Crystal  Symmetry  Case  Theory  Remark  Result
Bi4S2TeSeCl4  Cm  -  PET-OMAD-S+D3(BJ) (machine-learned potential)  -  shear modulus (Hill average) 14.26 GPa; Young's modulus (Hill average) 36.96 GPa; highest zone-centre vibration of the computed cell 264.4 cm⁻¹; energy of mixing from Bi2STeCl2 and Bi2SSeCl2 in the P3m1 structure 1.195 meV/atom; Poisson's ratio (Hill average) 0.296
Sr2PtZn(010) surface  P21/m  t_film = 8.8 Å  SevenNet-0 (machine-learned potential)  -  surface energy 0.44 J/m²
Ta4Nb3V  P4/mmm  -  HSE06 hybrid DFT  -  density of states within about 0.4 eV of the Fermi level 1.160 states/eV per atom
Ca5RhPd4  P4/mmm  -  r2SCAN meta-GGA  -  lattice constant a 3.541 Å; lattice constant c 16.75 Å; density 5.763 g/cm³; mean distance to the nearest neighbour 3.006 Å; shortest distance between two atoms 2.976 Å
Au9Ag2Sn  P4/mmm  Ag_Au^0 defect (site 3 of 4), 24-atom simulation cell, with respect to the elemental phases  MACE-MPA-0 (machine-learned potential)  -  defect formation energy -0.10 eV
Pd5Al2(001) surface  C2/c  t_film = 10.7 Å  PET-MAD-S 1.6 (machine-learned potential)  -  surface energy 1.70 J/m²
Pt4In  -  (100)-oriented film, ~9 Å slab cut parallel to the {310} planes of the cubic parent structure  DFT (PBEsol)  -  lattice constant a 4.033 Å; lattice constant b 6.267 Å; mean distance to the nearest neighbour 2.687 Å; height between the outermost atoms 8.170 Å
In5P2AsSb2  Imm2  -  DFT (PBEsol)  -  shear modulus (Hill average) 25.55 GPa; Young's modulus (Hill average) 66.02 GPa; Poisson's ratio (Hill average) 0.292; Vickers hardness (empirical estimate) 3.857 GPa; longitudinal speed of sound in a polycrystal 4.013 km/s; transverse speed of sound in a polycrystal 2.175 km/s
Ti3PtSi4  Pm  V_Ti^0 defect (site 2 of 3), 32 atoms per supercell  r2SCAN meta-GGA  -  mean outward shift of the defect site's first shell of neighbours -0.077 Å; largest shift of a host atom 0.130 Å
BaW4O12  Im-3m  -  HSE06 hybrid DFT  doubtful: the k-mesh, or the interpolation on it, may be too coarse  density of states within about 0.4 eV of the Fermi level 0.140 states/eV per atom
Sc2FePt  Fm-3m  V_Sc^0 defect, 32 atoms per supercell  HSE06 hybrid DFT  -  density of states within about 0.4 eV of the Fermi level 0.323 states/eV per atom
Hf8Al  I4/mmm  -  DFT-LDA  -  density of states within about 0.2 eV of the Fermi level 0.957 states/eV per atom
NbIr  Pmma  vanadium incorporated on the Nb sublattice (site 2 of 2), site fraction 1/12  r²SCAN+SOC  doubtful: it includes the strain energy of another functional's geometry  substitution energy 0.21 eV
Ag2CdGeTe4  I-4  -  r2SCAN meta-GGA  -  hole mass (harmonic mean over directions) 0.124 m_e
IrPt(100) surface  P4/nmm  t_film = 9.6 Å  HISS+SOC  -  calculated band gap 0.00 eV
Zr2MoAu(110) surface  P4/mmm  t_film = 9.6 Å  WC  -  work function 4.22 eV